LaYAg$_2$As$_4$ in P4mm was studied in r2SCAN meta-GGA, where its formation energy equals -0.89 eV/atom.

Within r2SCAN meta-GGA, Sr$_5$Au$_5$Zn$_2$ in C2/m is found to have a formation energy of -0.67 eV/atom.

calcium indium sulfide in P4$_1$22 was studied in r2SCAN meta-GGA, where its formation energy equals -1.22 eV/atom.

Within r²SCAN+U+rVV10, FeAuCl$_5$ in P$\bar{1}$ is found to have a formation energy of -0.67 eV/atom.

Within r²SCAN+rVV10, C17H11N2O4Re in P-1 is found to have a formation energy of -0.22 eV/atom.

RbCuThS$_3$ in Cmcm was studied in r²SCAN+rVV10, where its formation energy equals -1.69 eV/atom.

Within r2SCAN meta-GGA, Sr$_3$Ag$_9$Zn$_2$ in Immm is found to have a formation energy of -0.19 eV/atom.

tin(II) metaphosphate in P2$_1$/c was studied in r²SCAN+rVV10, where its formation energy equals -2.15 eV/atom.